First-principles data

Compound  Symmetry  Case  Theory  Remark  Result
zircon-type HfSiO4  -  substitutional Ir impurity at the Hf site (Ir(Hf))  r²SCAN  this charge state isn't settled  distance between Ir and its nearest neighbor O in the -1 charge state 2.04 angstrom; off-center distance of the Ir dopant, charge state -1 0.45 angstrom; distance between Ir and its nearest neighbor O in the -2 charge state 2.09 angstrom; off-center distance of the Ir dopant, charge state -2 0.46 angstrom; distance between Ir and its nearest neighbor O in the -3 charge state 2.08 angstrom; off-center distance of the Ir dopant, charge state -3 0.69 angstrom
Si–Si bond cleavage by aqueous NH2O⁻ at the (100)-like Si(OH)F-Si edge site of the H-terminated Si10 cage cluster  -  3 additional explicit water molecules, 1 M etchant, associative mechanism  PBE0-D3(BJ)/SMD//B3LYP-D4  this method missed its lab check; the change with temperature is unreliable  per-bond log10 TST rate (rate in s⁻¹) for 1 M etchant at T = 80 °C 8.6
reaction SiH3CH3* → CH3* + SiH3* on Si-terminated IrSi(011) (axes b < a < c) precovered with 5.1 F per nm²  -  slab cell with a surface area of 1.57 nm²  rev-vdW-DF2  not checked against measurements; it may split as it lands  reaction energy at infinite separation of the adsorbed species -0.70 eV
GaAs  -  substitutional Ir impurity at the Ga site (Ir(Ga)), charge +1, spin 1/2, about C3v symmetry, nucleus: Ga with 4 As at 2.44 to 2.48 Å, 4.08 Å from the atom with the most spin, mean of 3 alike  r²SCAN on HSE06 geometries  sensitive to the k-mesh  Voronoi spin population of the atom 0.034 electrons
atomic H adsorbed on Si-terminated MnP-type RhSi(011) (axes b < a < c) precovered with 15.2 H per nm²  -  slab cell with a surface area of 1.58 nm²  r²SCAN+rVV10//rev-vdW-DF2  the same calculation in rev-vdW-DF2 missed its lab check on clean surfaces  energy of formation from H2(g) 0.01 eV; shift in adsorption energy vs. the clean surface (positive if weaker) 0.39 eV
a single W adatom on two layers of pseudomorphic Nb on Ta(110)  -  -  r²SCAN+rVV10  this method missed its lab check on metal adatoms; the added element's arrangement is assumed  Ead, free-atom reference (negative for exothermic adsorption) -5.865 eV
α-cristobalite SiO2(101) with a single-silanol surface concentration of 4.9 × 10¹⁴ cm⁻²  -  reaction Sn-O-H* + TiCl4 → Sn-O-TiCl3* + HCl (next cycle's ligand exchange; following O-H* + SnCl4 → O-SnCl3* + HCl and then O-SnCl3* + H2O → O-SnCl2(OH)* + HCl and then O-SnCl2(OH)* + H2O → O-SnCl(OH)2* + HCl and then O-SnCl(OH)2* + H2O → O-Sn(OH)3* + HCl; the grafted Sn is bonded to one O and one OH of the surface), A_cell = 1.63 nm²  r²SCAN+rVV10  the starting surface has a lower form; charges from the smooth valence density  Bader partial charge q of the O reaction center in the transition state -1.24 e; Bader partial charge q of the H reaction center in the transition state 0.62 e; Bader partial charge q of the Ti reaction center in the transition state 2.07 e; Bader partial charge q of the Cl reaction center in the transition state -0.70 e
alpha-Al2O3  R-3c  Cl–Si defect pair (Cl(O)–Si(Al)), charge -1, spin 1/2, about C1 symmetry, nucleus: Al with 5 O at 1.80 to 1.99 Å and 1 Cl at 2.13 Å, 4.49 Å from the atom with the most spin  r²SCAN on HSE06 geometries  the isotropic part lacks core polarization  isotropic ²⁷Al HFCC 23.0 MHz; axial part b of the aluminum-27 hyperfine interaction (A∥ = A_iso + 2b) 1.45 MHz
GaN  -  Mn–N defect pair (Mn(Ga)–N(i)), charge +1, spin 2, about Cs symmetry, nucleus: Mn with 5 N at 1.83 to 2.03 Å, part of the defect and with the most spin  r²SCAN on HSE06 geometries  a state with opposed spins is lower; not HSE06's ground state  Voronoi spin population of the atom 2.989 electrons
complex of one nitrogen vacancy and 2 hydrogen atoms near the interface of Si3N4 on Si(001)  -  a-Si3N4 side of interface 1, d = 3.7 Å  HISS  one site in one model; one charge is only metastable; the passivant doesn't stay bonded at the defect; the same calculation in HSE06 missed its lab check  +1/0 CTL with respect to the VBM of Si 1.87 eV
hydroxylated monoclinic HfO2(-111), with 2.3 terminal OH and 2.3 bridging OH per nm²  -  C atom (in C4H10Ga; bonded to 3 H and C; 1.4 Å above the adsorbate-free surface's top heavy atom) of the adsorbed product of the step O-H* + GaEt3 → O-GaEt2* + C2H6, coverage 0.76 per nm²  PBEsol ΔSCF on r²SCAN+rVV10 geometries  not checked against measurements; the product may have lower forms  ΔBE(C 1s) vs. C bonded to 3 H and C in GaEt3(g) -0.62 eV
grain-boundary Bi in fcc Cu, S11 (332)[1-10] symmetric tilt boundary  -  areal solute density 1/1.20 nm⁻²  RPBE  only its sign in r2SCAN was checked against measurements  Rice-Wang change in work of separation per solute atom, solute left in its as-cleaved position (negative if embrittling) -1.15 eV
a-Y2O3  -  one Ar atom, min.-energy site, 1 cell, d(center–nearest atom) = 2.14 Å in pristine glass, min. contact d(Ar···Y) = 2.73 Å  rev-vdW-DF2 on r²SCAN+rVV10 geometries  not checked against measurements; a learned potential made the glass; bonds of the glass change  gas insertion energy E_ins (w.r.t. the free gas, negative for binding) 1.34 eV
the gas-phase dissociation Mn(EtCp)(OH)⁺ → Mn(OH)⁺ + EtCp  -  -  ωB97M-V//ωB97X-D3(BJ)  not checked against measurements  energy of dissociation at 0 K 3.21 eV
amorphous Al2O3 on amorphous InGaZnO4  -  added N atom (bonded to 1 Ga at 1.93 Å, 1 Al at 1.95 Å and 2 In at 2.14 to 2.29 Å; 0.6 Å into the amorphous InGaZnO4 from the interface) at an O vacancy with 2 N in place of 2 O beside it (charge 0; 0.6 Å into the amorphous InGaZnO4 from the interface) in a stack  HSE  one small model of the interface; includes a wider rearrangement of the stack  ground-state N partial charge from intrinsic atomic orbitals -0.98 e
reactant complex of the gas-phase abstraction Ti(N(CH3)2)2Cl2 + OH → Ti(CH3NCH2)(N(CH3)2)Cl2 + H2O  -  multiplicity = 2  ωB97M-V//ωB97X-D3(BJ)  not checked against measurements  enthalpy relative to the separated reactants at 298 K -204.1 kJ/mol